Calculated properties

Zr2V2Cu3AgGa8 (space group No. 42) by GGA-PBEsol => heat of formation -0.21 eV/atom
Sr2SiO4 (space group Fddd) by GGA-PBEsol => V/N 14.9 Å³ per atom
ordered W0.75Mo0.25S0.75Se1.25 (space group No. 6), Sb replacing Se (SbSe) (site 5 of 5), site fraction 1/20 by r2SCAN+rVV10 => unit cell dimension a 5.644 Å, unit-cell parameter b 3.264 Å, cell length c 12.95 Å, mean dopant-site bond length (CN = 3) 2.730 Å, change in average atomic volume 0.374 %
BiSbSe2Te (space group No. 11), isolated sheet, 1L by LAK => ionization potential 5.76 eV
In2MnZr2S6 (0 1 0) surface (space group No. 12), 16.3-Å-thick slab by AM05 (remark: not the ground state) => ionization potential 4.73 eV
NiV2O6 (space group No. 38) by r2SCAN+rVV10 => calculated largest energy gap near the Fermi level 1.253 eV, calculated ε(lowest unoccupied) − ε(highest occupied) 1.253 eV
Ba2AlSiP (0 1 0) surface (space group No. 11), 4.3-Å-thick slab by optPBE-vdW (remark: doubtful: it includes the strain energy of another functional's geometry) => surface energy γ 0.53 J/m²
ScTi3Co6Ni2 (space group R3m) by r²SCAN (remark: doubtful) => calculated band gap Eg 0.00 eV
Sc8CS4 (space group No. 166), Zr replacing Sc (ZrSc) (4-fold site), 12.5% Zr doping by GGA-PBEsol => density of states within about 0.4 eV of the Fermi energy 0.546 states/eV per atom
Sr2Ga3 (space group No. 63) by SOGGA (remark: doubtful: it includes the strain energy of another functional's geometry) => heat of formation -0.45 eV/atom
PbCdSn2Se4 (space group No. 6), Sb replacing Sn (SbSn) (site 2 of 2), site fraction 1/8 by rVV10 => unit cell dimension a 4.331 Å, unit-cell parameter b 4.300 Å, cell length c 12.07 Å, mean dopant-site bond length (CN = 6) 2.994 Å, change in average atomic volume -0.259 %
NbPtS2Se2 (space group No. 6), isolated sheet, 1L by r2SCAN+D3(BJ) => heat of formation -0.59 eV/atom